First-principles data

Formula, Case, Functional, Remark, "Ir 4f7/2 core-level binding energy (CLBE, Fermi-level reference, aligned to one measured peak) [eV]", Binding energy offset of the iridium 4f7/2 photoemission peak from the substrate's own peak [eV], ΔBE_initial(Ir 4f7/2) vs. substrate peak [eV], Final-state term of ΔEB(Ir 4f7/2) relative to the substrate peak [eV]
clean Ir(111), "surface Ir atom (bonded to 9 Ir, and to Ga of the adsorbate; level with the adsorbate-free surface's top heavy atom; one of 3 alike) beside the adsorbed product of the step GaMe3 → GaMe2* + Me*, coverage 0.98 per nm²", r²SCAN ΔSCF on r²SCAN+rVV10 geometries, "its lab check passed, but had no case like this; the product may have lower forms", 60.33, -0.48, -0.50, 0.02